Calculated properties

NaCaP (#189); r²SCANh; volume: 22.6 Å³ per atom
AgBS3 (P21/c); DFT-PBEsol; volume: 18.9 Å³ per atom
In<sub>3</sub>O<sub>4</sub>F (#12); r²SCAN+rVV10; volume: 12.1 Å³ per atom
NaLi5F6 (P-3m1); DFT-HSE06; volume: 8.8 Å³ per atom